Computed values

- monoclinic Hf2ZrNi4Si4 (hafnium zirconium nickel silicide) (space group C2/m, no. 12), neutral Ni monovacancy, 33 atoms per supercell: r²SCAN+rVV10 average DOS within approximately ±0.4 eV of the Fermi level 0.366 states/eV per atom
- (010) monoclinic Ti3VC2N2 surface (space group C2/m, no. 12), film 6.0 angstroms in thickness: DFT-LDA computed bandgap 0.00 eV
- A15 Cr3Rh (space group Pm-3n), Ti substituting for Cr, 1 in 24: DFT (PBEsol) substitution energy -0.76 eV
- rhombohedral Co2NiCu2 intermetallic (space group R-3m, no. 166), (10-11) slab, film 4.3 angstroms in thickness: PET-OMat-S (machine-learned potential) surface energy per unit area 2.07 J m-2
- Au5Ag, (10-10) film, about 9 Å thick ({11-20} on the underlying hexagonal axes), with Ni for the outermost Au: DFT (PBEsol) average DOS within approximately ±0.2 eV of the Fermi level 1.211 states/eV per atom, degree of spin polarisation around E_F -63.61 %, highest spin magnetic moment among all atomic sites 0.664 μB
- tetragonal Zr3Nb3C2N4 (space group P4mm, no. 99), neutral Nb-on-Zr antisite (site 1 of 3), 48-atom host supercell, chemical potentials taken from the elemental phases: HSE06 hybrid DFT (remark: doubtful: it includes the strain energy of another functional's geometry) defect formation energy 1.66 eV
- L12-ordered CoPt3, Sn-for-Co substitution, 1 in every 8 substituted: BEEF-vdW (remark: doubtful: it includes the strain energy of another functional's geometry) substitution energy -0.77 eV
- rhombohedral lanthanum aluminate (space group R-3c, no. 167), Mo-for-Al substitution, 1 in every 8 substituted: r²SCAN+rVV10 net spin magnetisation per cell 3 μB, highest spin magnetic moment among all atomic sites 1.709 μB
- monoclinic Ta6WC7 (tantalum tungsten carbide) (space group C2/m, no. 12), (100) slab, film 9.8 angstroms in thickness: r²SCAN+SOC work function φ 3.77 eV
- In4Se3S (space group Pmm2), Si substituting for In (site 4 of 4), 1 in 16: r²SCAN+D3(BJ) (remark: doubtful: the moment doesn't fit the electron count, so bands are partly filled on this k-mesh) net spin magnetisation per cell 0.555 μB, highest spin magnetic moment among all atomic sites 0.049 μB
- orthorhombic CsVSe3 (cesium vanadium selenide) (space group C2221, no. 20), (110) slab, film 6.5 angstroms in thickness: r²SCAN+SOC (remark: doubtful: it includes the strain energy of another functional's geometry) surface energy per unit area 0.15 J m-2
- TiPo (space group P63/mmc), (11-20) surface, 9.3 Å film: r2SCAN meta-GGA surface energy per unit area 0.59 J m-2